{"formula": "InGaAl2O6", "sg": "R3", "xc": "RPBE", "remark": "doubtful: it includes the strain energy of another functional's geometry", "ΔH_f [eV per atom]": -2.13}
{"formula": "W2Mo2Se3Te5", "sg": "P3m1", "case": "-2% uniaxial strain along [0001]", "xc": "optB88-vdW", "remark": "doubtful", "hole effective mass (harmonic mean over directions) [m_0]": 1.470}